Simulation summary

Q: What does DFT (r2SCAN) give for HfTa12O29 (I-4m2)?
A: The width of the clear window above the lowest plasmon is 1.99 eV, the width of the hyperbolic range of photon energy is 1.35 eV, the chroma C* is 20, the lightness L* is 37, the redness a* is 20 and the yellowness b* is 0.00.

Q: What does r²SCAN+rVV10 give for HfHCl (R-3m)?
A: The width of the clear window above the lowest plasmon is 0.00 eV, the width of the hyperbolic range of photon energy is 0.27 eV, the chroma C* is 9, the lightness L* is 60, the redness a* is 8 and the yellowness b* is -2.

Q: What does DFT (r2SCAN) give for SrI2F (P4/nmm)?
A: The width of the clear window above the lowest plasmon is 2.62 eV, the width of the hyperbolic range of photon energy is 2.47 eV, the chroma C* is 25, the lightness L* is 83, the redness a* is -8 and the yellowness b* is 23.

Task: estimate the r²SCAN+rVV10 result for LuHCl (P4/nmm).
Answer: width of the clear window above the lowest plasmon 0.20 eV, width of the hyperbolic range of photon energy 0.07 eV, chroma C* 9, lightness L* 65, redness a* -5 and yellowness b* -8

Q: What does r²SCAN+rVV10 give for BaMg2RhH8 (R-3m)?
A: The width of the clear window above the lowest plasmon is 0.00 eV, the width of the hyperbolic range of photon energy is 0.00 eV, the chroma C* is 41, the lightness L* is 54, the redness a* is -25 and the yellowness b* is 33.

Q: What does r²SCAN+rVV10 give for NaHgSn (P63/mmc)?
A: The width of the clear window above the lowest plasmon is 0.00 eV, the width of the hyperbolic range of photon energy is 0.00 eV, the chroma C* is 2, the lightness L* is 87, the redness a* is -1 and the yellowness b* is 1.

Task: estimate the DFT (r2SCAN) result for LiMgPd2Sb2 (P-4m2).
Answer: width of the clear window above the lowest plasmon 0.00 eV, width of the hyperbolic range of photon energy 0.00 eV, chroma C* 74, lightness L* 86, redness a* -2 and yellowness b* 74

Q: What does r²SCAN+rVV10 give for KBi (P4/mmm)?
A: The width of the clear window above the lowest plasmon is 0.19 eV, the width of the hyperbolic range of photon energy is 2.72 eV, the chroma C* is 1, the lightness L* is 87, the redness a* is 0.00 and the yellowness b* is -1.

Task: estimate the DFT (r2SCAN) result for KSrTa2O6 (P4/mmm).
Answer: width of the clear window above the lowest plasmon 2.93 eV, width of the hyperbolic range of photon energy 0.00 eV, chroma C* 44, lightness L* 18, redness a* 42 and yellowness b* -13

Task: estimate the r²SCAN+rVV10 result for KHfS2 (R-3m).
Answer: width of the clear window above the lowest plasmon 0.86 eV, width of the hyperbolic range of photon energy 1.29 eV, chroma C* 22, lightness L* 41, redness a* 8 and yellowness b* -20

Q: What does r²SCAN+rVV10 give for Cs2PtAu (P-3m1)?
A: The width of the clear window above the lowest plasmon is 0.00 eV, the width of the hyperbolic range of photon energy is 1.94 eV, the chroma C* is 10, the lightness L* is 64, the redness a* is 6 and the yellowness b* is 8.

Task: estimate the r²SCAN+rVV10 result for RbMg2Bi2 (I4/mmm).
Answer: width of the clear window above the lowest plasmon 0.00 eV, width of the hyperbolic range of photon energy 0.00 eV, chroma C* 9, lightness L* 62, redness a* 4 and yellowness b* -8